Simulation summary

PbCdSSe (space group R3m) (+1% isotropic strain within the (11-20) plane) was studied in PBEsol, where its length of lattice vector a equals 4.096 angstrom, its lattice parameter c equals 20.12 angstrom, its mass density equals 7.412 g/cc, its mean nearest-neighbour distance equals 2.811 angstrom, its minimum distance from Se to its nearest neighbors equals 2.834 angstrom and its distance from selenium to the furthest atom in its first coordination sphere equals 3.021 angstrom.
Within PBE+D3(BJ), CrVS4 (space group P2/m) (-1.5% isotropic strain within the (001) plane) is found to have a length of lattice vector a of 5.364 angstrom, a lattice parameter b of 3.100 angstrom, a lattice parameter c of 5.701 angstrom, a mass density of 4.049 g/cc, a mean nearest-neighbour distance of 2.308 angstrom and a minimum distance from V to its nearest neighbors of 2.314 angstrom.